Calculated properties

With ωB97M-V/SMD//B3LYP-D4, we obtain for the first activated complex formed when an aqueous H₂PO₄⁻ ion breaks the zirconium–oxygen bond of the ZrO₂ model compound Zr(OH)₃-OZr(OH)₃ (3 further explicit waters, etchant at 1 mol/L, a path on which the metal first binds the new group; at this point: Zr-O forms and H transfer) a Zr-O Wiberg bond order (bond to the leaving group) of 0.49, an intrinsic atomic orbital charge on the central Zr of 1.80 e, an intrinsic atomic orbital charge on the leaving O of -0.82 e and a Zr-O Wiberg bond order (forming bond) of 0.04.
With ωB97M-V/SMD//B3LYP-D4, we obtain for transition state 3 in the aqueous-phase Zr–O scission of the ZrO₂ model cluster ZrF₃-OZr(OH)₃ by HF (3 further explicit waters, etchant at 1 mol/L, a path on which the metal first binds the new group; at this point: Zr-O breaks) a Zr-O Wiberg bond order (bond to the leaving group) of 0.06, an intrinsic atomic orbital charge on the central Zr of 1.94 e and an intrinsic atomic orbital charge on the leaving O of -0.84 e.
With ωB97M-V/SMD//B3LYP-D4, we obtain for the acid-hydrolysis transition state for the Zr-O bond of Zr(OH)F₂-OZr(OH)₃ (ZrO₂ cluster) with H₃O⁺ in water (3 further explicit waters, etchant at 1 mol/L, hydrolysis; at this point: Zr-O breaks) a Zr-O Wiberg bond order (bond to the leaving group) of 0.06, an intrinsic atomic orbital charge on the central Zr of 1.89 e and an intrinsic atomic orbital charge on the leaving O of -0.81 e.
With ωB97M-V/SMD//B3LYP-D4, we obtain for transition state 2 for aqueous-phase rupture of the Zr–O bond by F⁻ in a Zr(OH)₃-OZr(OH)₃ cluster representing ZrO₂ (2 further explicit waters, etchant at 1 mol/L, a path on which the metal first binds the new group; at this point: H transfer) a Zr-O Wiberg bond order (bond to the leaving group) of 0.74, an intrinsic atomic orbital charge on the central Zr of 1.80 e and an intrinsic atomic orbital charge on the leaving O of -0.89 e.